Computed values

Compound, System, Method, Remark, "Log10 of the rate of crossing the barrier in s⁻¹ (from the gas at 1 Torr, per free site, 100 °C)", "Log10 of the rate of crossing the barrier in s⁻¹ (from the gas at 1 Torr, per free site, 200 °C)", "Log10 of the rate of crossing the barrier in s⁻¹ (from the gas at 1 Torr, per free site, 300 °C)", "Log10 of the rate of crossing the barrier in s⁻¹ (from the gas at 1 Torr, per free site, 400 °C)", "Log10 of the rate constant of crossing the barrier in s⁻¹ (from the adsorbed state, 100 °C)", "Log10 of the rate constant of crossing the barrier in s⁻¹ (from the adsorbed state, 200 °C)"
"SiO2(101) (α-cristobalite, 4.9 single silanols/nm²)", "reaction O-H* + AlH3(NMe3) → O-AlH2(NMe3)* + H2 (first ligand exchange), calculated in a cell of 1.63 square nanometers", transition-state theory on HSE06-D3(BJ)//r2SCAN+rVV10, r2SCAN+rVV10 missed its lab check on barriers, 4.4, 3.5, 2.9, 2.5, 5.9, 7.2